With hybrid DFT (HSE06), we obtain for Mo2GaC MAX phase in P63/mmc (-1% uniaxial strain along [1-100]) a lowest ω_opt(Γ) (< 0 if imaginary) of 80.45 cm^-1.
With PET-OMat-S (machine-learned potential), we obtain for VMo4 in R-3m a lowest ω_opt(Γ) (< 0 if imaginary) of 202.6 cm^-1.